formula, space group, functional, formation energy [eV per atom]
Au4SiO4, "P4_2/nmc, no. 137", r2SCAN, -0.84